Relaxed structures from a DFT study of interstitial H near the interface of Si3N4 on the polar faces of Al0.25Ga0.75N

They can include metastable forms and reference structures, such as a clean host or a free molecule. Learned potentials proposed many of the starting structures, and made any amorphous part.

A periodic cell (Al40Ga110H43N292Si100, charge -1), relaxed in HSE06:
585
Lattice="11.0371 11.4701 0 -11.9201 11.4701 0 -0.3003 -0.2072 23.7841" pbc="T T T"
H -4.219 10.326 0.023
H 7.474 10.355 0.068
N 0.032 6.614 0.532
N -1.73 12.677 0.473
N -0.414 18.118 0.535
N -2.311 4.391 0.684
N -2.755 15.891 0.674
N 0.746 3.493 0.833
N -0.927 9.677 0.828
N -7.192 11.084 0.764
N 4.297 11.074 0.772
N -4.94 13.453 0.801
N -8.108 14.182 0.81
N 3.368 14.193 0.839
N 0.296 15.002 0.835
N -5.849 16.495 0.753
N 5.638 16.5 0.778
N -3.185 7.37 0.923
N 5.229 8.038 0.921
N -6.252 8.05 0.922
N 2.11 8.897 0.851
N 6.511 13.467 0.86
N -3.63 18.85 0.926
N 1.652 20.392 0.873
N -1.402 21.184 0.917
N 3.085 5.798 0.968
N -4.022 10.423 1.007
N -10.322 11.911 1.036
N 1.184 11.887 0.962
N 2.644 17.288 0.976
N 7.469 10.421 1.073
N 9.631 12.702 1.099
Ga -3.188 13.976 1.239
Ga -1.345 7.845 1.329
Al -2.238 10.969 1.314
Ga -0.539 4.834 1.397
Ga -3.64 5.56 1.444
Ga 1.772 7.043 1.375
Al 0.827 10.189 1.424
Ga -5.399 11.748 1.423
Ga 6.097 11.748 1.442
Ga -8.589 12.372 1.448
Ga 2.915 12.364 1.437
Al -0.044 13.155 1.355
Ga 8.27 13.931 1.365
Ga -6.254 14.66 1.387
Ga 5.221 14.667 1.431
Ga -0.979 16.357 1.393
Ga -4.103 17.051 1.436
Ga 1.331 18.536 1.386
Ga -1.798 19.352 1.353
Al 0.321 1.67 1.481
Ga 2.551 4.083 1.453
Al 4.746 6.265 1.454
Ga -4.501 8.63 1.545
Ga -7.599 9.341 1.502
Ga 3.889 9.33 1.499
Al 9.219 11.003 1.535
Ga 2.122 15.573 1.462
Al 4.313 17.744 1.461
Al 0.358 21.682 1.473
Ga 6.97 8.639 1.558
N -2.26 10.938 3.233
N -3.138 13.988 3.249
N -0.528 4.84 3.32
N -1.386 7.84 3.293
N 0.85 10.076 3.332
N -0.095 13.229 3.272
N -0.968 16.317 3.308
N -1.829 19.3 3.317
N 0.382 1.772 3.398
N 2.568 4.057 3.408
N -3.665 5.558 3.374
N 4.813 6.326 3.376
N 1.72 7.111 3.375
N -7.591 9.326 3.429
N 3.883 9.319 3.426
N 9.193 10.88 3.419
N -5.401 11.677 3.371
N 6.069 11.67 3.404
N -8.425 12.427 3.398
N 3.038 12.426 3.387
N 8.28 14.024 3.395
N -6.271 14.793 3.35
N 5.187 14.802 3.389
N 2.115 15.529 3.41
N -4.108 17.016 3.363
N 4.374 17.804 3.383
N 1.28 18.585 3.384
N 0.404 21.545 3.379
N -4.54 8.619 3.454
N 6.926 8.602 3.47
Al 3.03 5.827 3.917
Ga -0.942 9.644 3.928
Ga 1.234 11.917 3.915
Ga -1.833 12.713 3.937
Ga 9.63 12.724 3.938
Ga -4.934 13.486 3.921
Ga -2.729 15.76 3.946
Al 2.59 17.302 3.922
Ga 0.802 3.533 4.007
Ga -2.294 4.302 3.995
Ga -0.046 6.601 3.992
Ga -3.159 7.344 3.977
Al -6.272 8.083 4.017
Al 5.199 8.073 4.021
Al 2.126 8.851 3.998
Ga -4.034 10.437 3.967
Ga 7.417 10.418 4.034
Ga -7.14 11.147 4.041
Ga 4.33 11.143 4.044
Ga -10.234 11.92 3.954
Ga 6.519 13.487 3.978
Ga -8.029 14.228 3.993
Ga 3.439 14.228 4
Ga 0.347 14.993 3.965
Al -5.844 16.525 3.971
Al 5.637 16.531 3.985
Ga -0.485 18.074 4.001
Ga -3.604 18.811 3.986
Al 1.688 20.326 4.014
Ga -1.38 21.097 3.998
N -1.392 1.23 5.928
N -2.232 4.318 5.945
N 2.992 5.842 5.851
N -0.039 6.561 5.947
N -3.151 7.365 5.917
N -6.29 8.129 5.898
N 5.179 8.125 5.903
N -9.314 8.847 5.915
N 2.154 8.851 5.902
N -0.951 9.651 5.882
N -4.061 10.457 5.921
N -10.222 11.924 5.93
N 1.241 11.93 5.892
N -1.831 12.697 5.891
N -4.939 13.428 5.897
N -8.031 14.221 5.938
N 3.436 14.219 5.942
N 0.322 15.012 5.922
N -2.676 15.769 5.899
N -5.821 16.511 5.859
N 5.658 16.515 5.873
N 2.551 17.31 5.853
N -3.594 18.827 5.925
N -1.381 21.107 5.941
N 0.773 3.558 5.959
N 7.395 10.446 5.978
N -7.112 11.129 5.993
N 4.35 11.126 5.999
N 6.517 13.424 5.95
N -0.479 18.022 5.953
Ga -2.728 2.499 6.518
Ga 2.566 4.053 6.533
Al -0.501 4.809 6.546
Ga -3.615 5.565 6.512
Ga -6.712 6.321 6.518
Ga 4.764 6.317 6.515
Al 1.714 7.092 6.49
Ga -1.372 7.873 6.534
Ga -4.508 8.646 6.505
Ga 6.962 8.634 6.523
Al -7.586 9.364 6.528
Al 3.883 9.362 6.529
Ga 0.823 10.145 6.546
Ga -2.274 10.916 6.54
Al -5.376 11.683 6.531
Ga -3.165 13.968 6.507
Ga -6.258 14.727 6.531
Ga 5.21 14.732 6.548
Ga 2.116 15.521 6.525
Al -0.946 16.268 6.525
Ga -4.055 17.025 6.497
Al 1.275 18.56 6.495
Ga 0.375 1.737 6.562
Ga -10.645 10.142 6.572
Ga 9.202 10.919 6.551
Al 6.084 11.68 6.56
Ga -8.469 12.434 6.575
Ga 2.998 12.433 6.569
Ga -0.065 13.206 6.555
Ga -1.815 19.332 6.553
N -0.489 4.795 8.439
N -3.66 5.559 8.447
N 1.722 7.094 8.382
N -7.554 9.326 8.418
N 3.915 9.326 8.42
N -5.384 11.684 8.436
N -0.934 16.254 8.422
N -4.098 17.018 8.434
N 1.281 18.558 8.385
N 0.416 1.7 8.542
N -2.731 2.504 8.469
N 2.613 4.007 8.493
N -6.657 6.315 8.48
N 4.822 6.312 8.476
N -1.377 7.911 8.478
N -4.535 8.626 8.45
N 6.939 8.617 8.465
N -10.63 10.186 8.543
N 0.84 10.189 8.521
N -2.27 10.913 8.493
N 9.205 10.91 8.51
N 6.081 11.683 8.461
N -8.494 12.47 8.537
N 2.972 12.47 8.533
N -0.03 13.168 8.527
N -3.166 13.969 8.451
N -6.29 14.751 8.491
N 5.177 14.758 8.506
N 2.162 15.476 8.487
N -1.82 19.37 8.492
Ga -2.286 4.313 9.029
Ga -0.041 6.605 9.031
Ga -3.168 7.361 9.021
Al -6.255 8.087 9.03
Al 5.216 8.086 9.031
Ga -2.726 15.776 9.027
Al -5.817 16.5 9.048
Ga -0.482 18.066 9.028
Ga -3.612 18.822 9.022
Ga -1.396 1.235 9.106
Ga 0.842 3.514 9.133
Al -5.378 5.034 9.059
Ga 3.018 5.814 9.09
Ga -9.322 8.849 9.108
Ga 2.148 8.855 9.11
Ga -4.053 10.407 9.083
Ga 7.42 10.405 9.087
Ga -7.168 11.13 9.066
Ga 4.299 11.13 9.073
Ga -1.836 12.703 9.105
Ga -4.941 13.467 9.087
Ga 6.53 13.47 9.093
Al -8.022 14.226 9.105
Al 3.448 14.226 9.108
Ga 0.396 14.981 9.131
Ga 2.578 17.281 9.092
Ga -0.923 9.692 9.19
Al -10.203 11.924 9.172
Al 1.269 11.921 9.168
Ga -1.365 21.16 9.192
N -3.133 7.38 10.929
N -6.261 8.08 10.918
N 5.207 8.085 10.917
N -5.793 16.467 10.94
N -3.58 18.845 10.929
N -2.283 4.318 10.952
N -5.35 4.998 10.952
N 2.964 5.843 11.035
N -0.017 6.643 10.954
N -4.044 10.407 11.046
N 7.426 10.408 11.05
N -7.21 11.041 11.007
N 4.258 11.044 11.012
N -1.853 12.762 11.049
N -8.015 14.232 11.003
N 3.456 14.231 11.008
N -2.727 15.779 10.95
N 2.526 17.306 11.04
N -0.459 18.104 10.95
N -1.413 1.295 11.051
N 0.822 3.498 11.132
N -9.292 8.792 11.07
N 2.174 8.805 11.079
N -10.229 11.921 11.098
N 1.24 11.919 11.092
N -4.88 13.447 11.057
N 6.59 13.448 11.064
N 0.377 14.962 11.129
N -0.922 9.752 11.21
N -1.361 21.22 11.212
Ga -0.51 4.865 11.523
Ga 4.783 6.272 11.547
Ga -0.954 16.329 11.523
Al 0.351 1.709 11.641
Al -2.698 2.581 11.56
Ga -3.617 5.619 11.585
Ga -6.695 6.268 11.561
Ga -1.379 7.898 11.605
Ga -4.492 8.593 11.567
Ga 6.981 8.593 11.56
Al -7.548 9.257 11.601
Al 3.922 9.263 11.601
Ga -5.451 11.633 11.587
Ga 6.02 11.636 11.591
Al -0.091 13.175 11.646
Al -3.133 14.045 11.573
Ga -6.248 14.696 11.621
Ga 5.224 14.696 11.629
Ga -4.062 17.084 11.58
Ga -1.822 19.365 11.599
Al 1.67 7.071 11.677
Ga 9.129 11.025 11.744
Ga -8.439 12.433 11.706
Ga 3.028 12.434 11.71
Al 1.229 18.534 11.67
Ga 2.608 4.058 11.776
Ga -10.526 10.107 11.846
Ga -2.346 11.024 11.754
Ga 2.161 15.524 11.784
Ga 0.939 10.115 11.867
H 0.221 1.525 13.22
H -0.21 12.975 13.225
H -8.178 12.596 13.285
H 3.255 12.59 13.292
N -2.558 2.955 13.361
N 5.02 6.111 13.438
N 6.98 8.277 13.446
N -5.806 11.488 13.42
N 5.649 11.496 13.425
N -2.969 14.411 13.379
N -1.123 16.659 13.448
N -0.679 5.198 13.453
N -3.395 5.771 13.501
N -6.459 6.095 13.458
N 1.395 7.153 13.55
N -1.482 7.814 13.498
N -4.489 8.275 13.455
N -7.4 8.667 13.549
N -3.844 17.229 13.494
N 0.952 18.611 13.543
N -1.931 19.269 13.489
N 2.97 4.289 13.646
N 4.053 8.69 13.552
N -6.326 14.611 13.718
N 5.128 14.606 13.736
N 2.509 15.75 13.66
N -9.841 9.812 13.763
N 1.567 9.83 13.82
N -2.884 11.469 13.804
N 8.57 11.473 13.784
H -0.008 4.538 13.87
Si -2.325 4.562 13.924
H -7.206 9.601 13.942
H 4.26 9.623 13.942
H -5.355 14.864 13.925
H 6.1 14.86 13.943
Si -2.765 16.03 13.926
H -0.46 15.994 13.872
Si -3.075 7.411 14.012
Si -5.974 7.603 14.044
Si 5.487 7.619 14.032
Si -3.528 18.873 13.998
Si -0.212 6.84 14.116
Si -0.656 18.298 14.105
Si -7.347 16.128 14.195
Si 4.109 16.119 14.218
H 0.487 2.675 14.269
Si 2.381 8.348 14.316
H 9.324 10.983 14.32
H 0.013 14.117 14.31
Si 1.964 19.791 14.297
H -2.146 10.977 14.357
Si -6.289 12.823 14.443
Si -4.508 11.189 14.485
Si 6.955 11.195 14.48
Si 5.172 12.826 14.455
Si 8.4 13.197 14.531
Si -3.063 13.192 14.562
N 0.592 3.391 14.997
Si -10.513 10.597 15.043
N 0.116 14.861 15.009
Si 2.208 3.917 15.117
Si 0.898 10.604 15.118
N -4.64 12.856 15.142
N 6.83 12.862 15.143
Si 1.733 15.38 15.126
N -10.328 12.272 15.289
N 1.087 12.276 15.384
N -1.189 22.11 15.399
N -0.804 10.653 15.542
N -2.263 4.302 15.59
N -2.714 15.783 15.594
N -1.34 1.838 15.673
N 5.683 7.666 15.741
N -3.003 7.854 15.72
N -8.505 14.23 15.685
N 2.925 14.22 15.71
N -3.463 19.321 15.701
N -5.775 7.651 15.755
N -4.875 10.18 15.787
N 6.588 10.185 15.781
N -7.233 11.95 15.756
N 4.22 11.955 15.768
N -1.811 13.308 15.765
N -0.373 6.793 15.868
N -7.182 16.328 15.92
N 4.255 16.312 15.948
N -0.831 18.248 15.852
Si -0.048 0.806 15.988
Si -0.835 3.453 15.998
N -8.655 8.031 15.992
N 2.807 8.053 16.008
Si -1.3 14.93 16.026
Si -0.534 12.279 16.144
Si -8.86 12.665 16.1
Si 2.584 12.659 16.146
H -2.411 5.099 16.193
H -2.881 16.572 16.201
N 1.976 5.258 16.254
Si -4.433 8.592 16.295
Si 7.032 8.593 16.279
N 1.502 16.727 16.252
Si -7.094 7.93 16.743
Si 4.376 7.947 16.743
N -10.173 10.02 16.688
Si -2.114 19.052 16.725
Si -1.661 7.579 16.756
N 1.283 10.025 16.755
Si -6.193 10.874 16.775
Si 5.266 10.876 16.77
Si -7.328 14.834 16.807
Si 4.085 14.825 16.845
H -5.451 13.529 16.919
H 5.961 13.534 16.919
Si 3.479 5.409 17.039
Si 0.514 5.753 17
Si 0.046 17.224 17.001
Si -0.798 21.67 17.037
Si 2.993 16.875 17.055
Si -0.367 10.201 17.161
N -0.393 4.229 17.433
Si -8.963 9.163 17.419
N -7.233 9.582 17.355
N 4.238 9.59 17.373
Si 2.509 9.166 17.45
N -0.851 15.689 17.466
N -6.183 13.849 17.556
N 5.245 13.846 17.579
N -0.119 0.328 17.686
H -4.664 6.069 17.695
N -9.322 12.851 17.731
H -5.1 17.525 17.691
N -1.604 20.402 17.722
N -1.173 8.912 17.799
N 2.15 12.838 17.791
N -2.069 6.424 17.946
N 4.075 6.718 17.946
N -0.584 11.789 17.867
N -2.513 17.916 17.933
N 3.572 4.026 18.035
N -4.395 8.775 18.009
N 7.071 8.777 17.991
N -5.079 11.6 18.035
N 6.386 11.603 18.015
N 3.615 18.179 17.951
H -9.88 12.12 18.143
N 3.048 15.487 18.062
H 1.601 12.098 18.2
H 8.269 13.683 18.186
N 0.611 6.739 18.444
N 0.164 18.232 18.425
H -3.209 13.636 18.63
Si -3.981 17.479 18.646
N -1.904 2.235 18.714
Si -3.548 6.006 18.654
Si -4.114 10.371 18.738
Si 7.368 10.377 18.699
Si -9.16 14.214 18.744
Si -1.441 3.905 18.838
Si 2.228 14.212 18.802
Si -1.849 15.374 18.907
Si -1.128 0.748 19.015
Si -6.039 12.778 19.011
Si 5.461 12.761 19.005
N -2.26 13.692 18.984
N -3.131 4.445 19.202
Si -0.901 6.493 19.236
N -9.363 8.853 19.159
N 2.109 8.85 19.186
N 8.991 10.715 19.217
N -3.55 15.92 19.202
Si -1.349 18.011 19.219
Si -1.556 12.159 19.282
N -2.498 10.674 19.356
Si -1.802 20.811 19.42
Si -1.37 9.29 19.5
Si -4.971 8.128 19.572
Si 6.511 8.146 19.561
Si 4.288 6.295 19.67
Si 3.832 17.754 19.672
N 1.438 3.09 19.781
Si 1.608 7.268 19.789
N -6.91 11.376 19.81
N 4.538 11.421 19.808
N 0.852 14.512 19.828
Si 1.161 18.75 19.774
N -0.538 4.938 19.907
N -7.973 13.71 19.868
N -0.982 16.475 19.924
N 3.365 13.775 19.987
N -6.481 16.385 20.029
N 4.976 16.38 20.029
N 2.584 5.88 20.125
N -3.981 6.863 20.104
N -6.58 7.928 20.118
N 4.907 7.945 20.117
N 2.117 17.345 20.124
N -4.411 18.352 20.091
N -2.023 19.294 20.136
N -1.578 7.759 20.175
N -4.826 9.749 20.178
N 6.664 9.775 20.156
N -5.476 13.967 20.228
N 5.951 13.958 20.225
Si -4.379 4.061 20.296
N -9.741 11.805 20.291
Si -4.799 15.545 20.297
Si -9.755 10.082 20.385
Si 1.722 10.068 20.429
N 1.694 11.795 20.362
N -0.466 21.412 20.374
Si 1.154 4.665 20.46
N -0.024 9.883 20.451
Si 0.682 16.144 20.47
N -0.454 1.087 20.582
Si 4.797 9.762 20.649
Si -8.117 12.181 20.632
Si -6.994 14.833 20.599
Si 4.449 14.843 20.621
Si -6.688 9.735 20.653
Si 3.328 12.21 20.659
Si 1.164 1.64 20.764
H -0.806 22.281 20.793
Si 0.684 13.078 20.911
H -0.383 10.696 20.966
N -0.931 12.406 21.006
Si -2.781 7.348 21.329
Si -3.217 18.878 21.305
H -0.306 19.711 21.334
N 0.694 7.332 21.398
H 0.141 8.187 21.355
N 0.244 18.855 21.384
N -8.344 9.896 21.503
N 3.152 9.902 21.515
Si -4.211 10.075 21.778
Si 7.278 10.117 21.762
N 8.013 11.747 21.941
Si -1.488 1.164 22.046
N -4.136 4.304 22.037
N -3.543 11.734 22.025
N -4.58 15.817 22.037
H 7.234 12.394 22.075
N 0.764 4.782 22.175
N -1.934 5.982 22.203
N -3.272 8.723 22.181
N 8.201 8.759 22.174
N 5.546 10.181 22.241
N -7.435 15.104 22.239
N 0.325 16.314 22.183
N -2.375 17.52 22.197
N 1.651 2.256 22.326
N -5.95 10.136 22.26
H -4.353 12.282 22.33
N -7.845 12.411 22.308
N 3.618 12.418 22.337
N 4.06 15.118 22.275
N -1.367 2.942 22.379
H -5.999 6.128 22.399
H 5.425 6.139 22.387
Si -2.113 12.728 22.38
N 1.218 13.779 22.397
N -1.82 14.514 22.379
Si -0.172 6.196 22.495
Si -0.614 17.729 22.493
Si -2.522 4.334 22.697
Si -2.969 15.895 22.686
Si -7.434 10.826 22.799
Si 4.064 10.84 22.809
Si -6.182 16.221 22.781
Si 5.325 16.208 22.809
H -0.537 0.43 22.886
Si 0.354 3.282 22.889
Si -8.527 13.866 22.873
Si 2.973 13.889 22.903
Si -0.082 14.832 22.895
H 1.879 8.678 23.615
H -1.273 9.449 23.59
H 1.405 20.187 23.636
H -3.537 7.321 23.697
H -6.523 7.892 23.687
H 4.964 7.886 23.687
H -3.977 18.815 23.701
H -1.787 21.036 23.684
